Simulation summary

compound	space group	case	theory	result
calcium ferrite-type CaAl2O4	Pnma	+1.5% biaxial strain in the (001) plane	rigid-ion Morse (force field)	ΔE vs. the undeformed cell 4.632 meV atom⁻¹; mean in-plane stress σ∥ (positive = tensile) 5.133 GPa
stannite CdCu2GeSe4	#121	uniaxial [110] strain of +2.4%, laterally clamped	SOGGA	ΔE vs. the undeformed cell 4.120 meV atom⁻¹; σ (uniaxial, tension positive) 2.532 GPa